Computed values

RPBE//rev-vdW-DF2 predicts that the splitting of adsorbed CH3Cl into adsorbed CH3 and one chlorine adatom on the silicon-terminated (210) face of HfSi (axis lengths b < c < a) (remark: not checked against measurements) has a Δ_rE for separately adsorbed species of -1.10 eV.